Compound; Symmetry; Case; Method; Remark; Binding energy for single-H insertion [eV]; Volume change on inserting one H atom [Å^3]; Change in total magnetization of the cell upon insertion of one H atom [μB]
cubic B6Pm; #221; H_i defect; DFT (r2SCAN); 4f moments left out; -1.51; 3.4; 0.00